DFT results

Formula  Symmetry  System  Functional  Remark  Result
tetragonal cobalt hafnium zirconium silicide Co6HfZr2Si6  No. 139  Bi-on-Si substitution (Bi_Si) (site 1 of 3), Bi doping level: 8.33%  r²SCAN  -  unit cell dimension a 3.741 angstrom; c lattice constant 29.40 angstrom; average of the 5 shortest interatomic distances from the doping site 2.491 angstrom; relative change in mean atomic volume 3.797 %
Cd6S5Se  C222  -  SG4  -  directional harmonic mean hole mass ⟨1/m_h*⟩⁻¹ 0.262 m_e
Ag2ZnSiO4  Pc  -  SevenNet-0 (machine-learned potential)  -  formation energy -1.45 eV/atom
Ba2Ta5Nb3O12  Fmmm  -  SevenNet-l3i5 (machine-learned potential)  -  G_VRH 78.24 GPa; polycrystalline Young's modulus (Hill) 203.6 GPa; highest zone-center phonon frequency of the computed cell 623.1 1/cm; BaNb4O6–BaTa4O6 mixing energy (P4/mmm endmembers as reference) -19.04 meV per atom; Poisson's ratio (Hill) 0.301; longitudinal wave velocity of the polycrystalline aggregate 5.460 km/s
In6As5Sb  P-4m2  -  r2SCAN+D3(BJ)  -  formation energy -0.33 eV/atom
SnSi3O8  P3m1  -  GGA-PBEsol  doubtful: two programs disagree under PBEsol  SiO2–SnO2 mixing energy (P63/mmc endmembers as reference) 56.55 meV per atom
CuSO4  -  Cl substituting for O (1-fold site) in a sheet, 1 in 16  r²SCAN  not the ground state  substitutional energy 1.10 eV
(10-10)-oriented hexagonal intermetallic Hf3Rh2PdAl3 surface  No. 189  6.2 Å thick film  r²SCAN  -  γ_surf 2.25 J/m^2
tetragonal intermetallic PdAu4Ag4  No. 139  -  PET-MAD-S 1.6 (machine-learned potential)  -  frequency of the lowest Γ-point optical mode (negative values denote imaginary frequencies) 69.39 1/cm
tetragonal ordered Hf1.5Zr0.5Rh  No. 123  -  GGA-PBEsol  -  electronic DOS in a window of about ±0.4 eV centered on the Fermi energy 0.825 states/eV per atom
ZrSHBr  -  sheet  GGA-PBEsol  doubtful  EA 4.59 eV
trigonal zirconium titanium cobalt selenide Zr3Ti3CoSe2  No. 157  neutral missing Se atom (V_Se), 27-atom cell, μ_i = μ_i(pure element)  r²SCAN  -  defect formation enthalpy ΔH_f 4.80 eV
tetragonal silver manganese aluminum sulfide Ag2MnAlS4  No. 82  -  DFT-LDA  doubtful: the average over energy may be far from the value at the Fermi level itself, and can even change the other way  electronic DOS in a window of about ±0.4 eV centered on the Fermi energy 0.333 states/eV per atom
Mg3Ta2TiOs6  Cmmm  -  vdW-DF-cx  -  volume per atom 15.2 Å³/atom
rhombohedral intermetallic Ag3Cu2  No. 166  -  r²SCAN  -  unit cell dimension a 2.796 angstrom; c lattice constant 33.49 angstrom
hexagonal intermetallic CeGa2  No. 191  -  r²SCAN  -  electronic DOS in a window of about ±0.4 eV centered on the Fermi energy 1.131 states/eV per atom; electron spin polarization in an energy window around E_F 56.17 %; largest atomic spin magnetic moment 0.932 μB
trigonal AlBaO8P2  No. 164  Te-on-P substitution (Te_P), Te doping level: 16.7%  GGA-PBEsol  -  electronic DOS in a window of about ±0.4 eV centered on the Fermi energy 0.498 states/eV per atom
tetragonal yttrium ruthenium zinc carbide YRu2Zn2C  No. 123  neutral missing Y atom (V_Y), supercell of 24 atoms  optB88-vdW  -  electronic DOS in a window of about ±0.4 eV centered on the Fermi energy 0.508 states/eV per atom
Sc3CoAu2  P4/mmm  neutral Au-on-Sc antisite (14-fold site), 24-atom cell, from the pure elements  HSE  doubtful: it includes the strain energy of another functional's geometry  defect formation enthalpy ΔH_f 0.75 eV
SrCuGe  P4/nmm  Au substituting for Cu, 1 in 8  r2SCAN-L  doubtful: it includes the strain energy of another functional's geometry  substitutional energy -0.24 eV
cubic intermetallic TaCo7  No. 225  Hf-on-Ta substitution (Hf_Ta), 1 of 4 replaced  GGA-PBEsol  -  electronic DOS in a window of about ±0.4 eV centered on the Fermi energy 1.203 states/eV per atom; electron spin polarization in an energy window around E_F -42.35 %; total magnetic moment per cell 34.43 μB; largest atomic spin magnetic moment 1.785 μB
monoclinic S5Se5Sn4Ta  No. 8  2D form, N = 2 layers  rVV10  -  electronic DOS in a window of about ±0.2 eV centered on the Fermi energy 0.138 states/eV per atom
trigonal niobium monosulfide  No. 164  -  HSE  -  electronic DOS in a window of about ±0.4 eV centered on the Fermi energy 0.510 states/eV per atom
hexagonal SeTe2  No. 186  2D form, 1L  HSE06+D3(BJ)  doubtful  EA 4.81 eV
monoclinic AsITe  No. 12  Sb-on-As substitution (Sb_As), 1 of 12 replaced  HSE06+D3(BJ)  -  substitutional energy -0.35 eV
(1 1 0)-oriented tetragonal intermetallic PdCu4Zn5 surface  No. 123  6.3 Å thick film  HSE  -  electronic DOS in a window of about ±0.2 eV centered on the Fermi energy 0.268 states/eV per atom
orthorhombic barium cadmium oxide BaCdO2  No. 62  -  optB88-vdW  doubtful: it includes the strain energy of another functional's geometry  formation energy -2.22 eV/atom
(1 0 0)-oriented orthorhombic intermetallic AgCuNiSn surface  No. 40  8.7 Å thick film  DFT-LDA  -  electronic DOS in a window of about ±0.2 eV centered on the Fermi energy 0.468 states/eV per atom
hexagonal scandium rhodium arsenide ScRh6As4  No. 187  neutral missing Rh atom (V_Rh) (11-fold site), 33-atom cell, μ_i = μ_i(pure element)  SevenNet-0 (machine-learned potential)  -  defect formation enthalpy ΔH_f 0.64 eV
BaAg2SiSTe3  P1  -  GGA-PBEsol  -  unit cell dimension a 6.323 angstrom; lattice parameter b 6.699 angstrom; c lattice constant 6.854 angstrom
(1 0 0)-oriented orthorhombic MgPb2SSe2 surface  No. 44  10.2 Å thick film  GGA-PBEsol  -  EA 4.04 eV
(0 0 1)-oriented monoclinic rhodium silver fluoride RhAg2F8 surface  No. 12  8.7 Å thick film  SevenNet-0 (machine-learned potential)  -  γ_surf 0.07 J/m^2